Simulation summary

the reaction Rh(EtCp)(cod)* → Rh(cyclo[CH2CH2CHCHCH2CHCHCH])(EtCp)* + H* on Rh(211) precovered with 7.9 O per nm² (1.78 nm² cell, cod: 1,5-cyclooctadiene) was studied in RPBE//rev-vdW-DF2 (remark: the layer rearranges into a higher form than its reference, and a lower one may exist; it binds differently on the clean surface), where its transition-state destabilisation relative to the clean surface, both energies referenced to the gas (positive = less stable) equals 2.01 eV. Cr on Si's site at the Si core of the 90° Shockley partial in SiC (space group F-43m) (Burgers vector 1/6⟨112⟩, line along ⟨110⟩, glide plane (111), core structure: glide set, with the double-period reconstruction, one defect per 12.3 Å of line) was studied in DFT-r2SCAN (remark: this method missed its lab check in Si), where its binding energy to the dislocation (positive = attractive) for a mid-gap Fermi level, charge state +1 at the core and 0 in the bulk equals 0.92 eV, its defect–dislocation binding energy for q = +1, positive for attraction equals 1.71 eV and its defect–dislocation binding energy for q = 0, positive for attraction equals 0.58 eV. The reaction InMe3 → InMe2* + Me* (dissociative adsorption) on bare monoclinic WO3(001) (1.08 nm² cell) was studied in r2SCAN+rVV10 (remark: the saddle covers only a later part of the step), where its Bader charge on the reacting W atom in the transition state equals 3.07 e, its Bader charge on the reacting O atom in the transition state equals -0.94 e, its Bader charge on the reacting In atom in the transition state equals 1.43 e and its Bader charge on the reacting C atom in the transition state equals -0.40 e. Within DFT-r2SCAN, Li_i at the 30° Ga-core Shockley partial in cubic gallium arsenide GaAs (space group F-43m, #216) (Burgers vector 1/6⟨112⟩, line along ⟨110⟩, glide plane (111), core structure: glide set, with its core atoms paired along the line, one defect per 16.0 Å of line) is found to have a nearest-neighbor distance of Li in bulk, q = +1 of 2.50 angstrom and a Löwdin partial charge of Li in the bulk for the +1 charge state of 0.76 e. Within HISS, the H-Al pair (H_i–Al_Si) in beta-Si3N4 (space group P63/m, #176) (M_tot = 1 μ_B at q = -1, M_tot = 0 μ_B at q = -2) (remark: one charge is never the lowest (negative U); it has rearranged away from the named sites; the pair isn't bound at some charges; one vibration describes it poorly; such values missed their lab check) is found to have a Huang–Rhys factor on the q = -1 potential energy surface, starting from the q = -2 structure of 40, an effective vibrational energy ħΩ of the charge -1 state along the -1/-2 configuration coordinate of 56 meV, a Huang–Rhys factor on the q = -2 potential energy surface, starting from the q = -1 structure of 16, an effective vibrational energy ħΩ of the charge -2 state along the -1/-2 configuration coordinate of 104 meV, a FWHM at 0 K of the luminescence from electron capture by a centre of charge -1 of 0.47 eV and a FWHM at 0 K of the luminescence from hole capture by a centre of charge -2 of 0.67 eV. Interstitial In in W2C (space group P-31m) was studied in DFT-r2SCAN (remark: not checked against measurements), where its In defect formation energy (reference: elemental bulk In) equals 7.91 eV. A Br atom (bonded to 3 Cu of the surface) of reacted SiH2Br2 (split into BrH2Si (on Cu) and Br (on Cu)) on bare Cu(111) (coverage 1.14 per nm²) was studied in r2SCAN on r2SCAN+rVV10 geometries (remark: other products may be lower), where its ground-state partial charge on Br from Bader analysis equals -0.45 e, its atoms-in-molecules (AIM) charge on Br with the core vacancy present and its charge counted equals 0.02 e and its screening electrons gained by the adsorbate with the core hole (Bader count, which overstates charge transfer) equals 0.59. Within DFT-PBEsol, polar orthorhombic HfO2 (Pca2₁) with N on 3.12% of anion sites, charge-compensated by vacancies on 1.56% of O sites (film orientation: (001), biaxial strain: 0%, cell: Hf32O61N2) (remark: not checked against measurements) is found to have an a-axis lattice parameter of 5.224 angstrom, a unit-cell dimension along the b axis of 5.020 angstrom and a c-axis lattice parameter of 5.060 angstrom. a vacant As site near the interface of Al2O3 with As-terminated In0.5Ga0.5As(001) (1.1 Å into the In0.5Ga0.5As from interface 1, the upper As-terminated (001) face of In0.5Ga0.5As against Al2O3, at a site bonded to 1 Al + 1 Ga + 1 In) was studied in DFT-HSE06 (remark: one site in one model; this method missed its lab check), where its Fermi-contact term A_iso for In-115, atom of highest spin density, q = +2 equals 3146.3 MHz. Within DFT-r2SCAN, a Fe-for-Si substitution in orthorhombic Si2CN4 (space group Aea2, #41) (remark: this charge state isn't settled) is found to have a nearest-neighbor Fe-N distance (charge state +1) of 1.80 angstrom and an off-center displacement of Fe (charge state +1) of 0.09 angstrom. Within DFT-r2SCAN, Pt at the coincidence interface of Mo(110) with Ti-terminated TiN(111) (most stable site, one solute atom per 0.98 nm², matched at 14:13 surface cells, rotated by 0.8°, TiN strained by 0.2% and -2.7%) (remark: an idealized interface, with no sites tried inside the TiN) is found to have a shortest Pt–Ti interatomic distance involving the solute of 2.64 angstrom, a shortest Pt–Mo interatomic distance involving the solute of 2.75 angstrom, a Pt solute charge from Bader analysis of -1.69 e, a magnetic moment of the Pt solute (Hirshfeld) of 0.00 μ_B and a Voronoi volume of the Pt solute of 16.4 Å³. Within DFT-PBEsol, polar orthorhombic ZrO2 (space group 29) with cation-site In at 6.25% and compensating O vacancies on 1.56% of the O sublattice (Zr30In2O63 SQS (one configuration), (001) film strained biaxially by -2%, collective polarization reversal, anions crossing the cation planes, Pbcm-mediated) (remark: the same calculation in r2SCAN+rVV10 missed its lab check; real films switch at far lower fields) is found to have an intrinsic Ec from the steepest slope of the path (forward) of 18.3 MV/cm and a homogeneous-switching coercive field from the path's steepest slope, backward of 17.5 MV/cm. Within LAK on r2SCAN geometries, ZnTe (F-43m) with Br on 6.25% of the Te sites (1.1×10²¹ cm⁻³) (periodic array of neutral dopants, at the undoped r2SCAN+rVV10 lattice, no spin-orbit coupling) (remark: not checked against measurements; the sampled k-points may miss some valleys) is found to have a Fermi level referenced to the CBM in the charged, jellium-compensated undoped cell with as many conduction electrons of 0.570 eV. Within PBEsol on HSE06 geometries, Sc on Al's site next to a vacancy of N in wurtzite AlN (space group P63mc) (charge 0, spin 1/2, about Cs symmetry, nucleus: N with 4 Al at 1.87 to 1.89 Å, 3.62 Å from the atom with the most spin, mean of 2 alike) is found to have a ¹⁴N isotropic hyperfine coupling constant of 18.9 MHz, a dipolar hyperfine coupling T of ¹⁴N (A∥ = A_iso + 2T) of 2.23 MHz, an e²Qq/h (¹⁴N) of -0.15 MHz and a site spin magnetisation (Voronoi-cell integration) of 0.053 electrons. gaseous MoCl3(PMe3)2 (name: trichlorobis(trimethylphosphine)molybdenum) was studied in binary-encounter-Bethe (BEB) theory on G0W0 levels//ωB97X-D3(BJ) (remark: not checked against measurements), where its total electron ionization cross section at 8 eV equals 0.163 Å², its total electron ionization cross section at 10 eV equals 0.998 Å², its total electron ionization cross section at 12 eV equals 3.58 Å², its total electron ionization cross section at 15 eV equals 9.31 Å², its total electron ionization cross section at 20 eV equals 19.8 Å² and its total electron ionization cross section at 30 eV equals 33.8 Å². Within LC-ωPBE-D3(BJ)/SMD//B3LYP-D4 with no outer waters, the aqueous conversion of [Hg(NO3)(OH)(H2O)2] (distorted seesaw, singlet, ligand bound by 1 O) to [Hg(NO3)(OH)] (linear, singlet, ligand bound by 1 O) (balanced by liquid water; ligand, in any protonation state: nitrate) (remark: not checked against measurements) is found to have a change in standard Gibbs free energy at 25 °C of -15.8 kJ mol⁻¹.